First-principles data

WSeS, freestanding sheet; DFT-PBEsol (remark: doubtful); electron affinity: 3.71 eV